Calculated properties

| Compound | Method | Remark | Base-10 logarithm of the desorption rate constant in s⁻¹ at 200 °C | Base-10 logarithm of the desorption rate constant in s⁻¹ at 300 °C | Base-10 logarithm of the desorption rate constant in s⁻¹ at 400 °C |
|---|---|---|---|---|---|
| CH$_3$CCH(ads) on CoSi$_2$(110) with Co/Si termination | detailed balance with unit sticking on rev-vdW-DF2 | this method missed its lab check on binding energies | -8.2 | -3.6 | -0.5 |
| C$_6$H$_6$ on the (321) surface of molybdenum | detailed balance with unit sticking on RPBE//rev-vdW-DF2 | the same calculation in rev-vdW-DF2 missed its lab check on binding energies | 6.3 | 8.2 | 9.4 |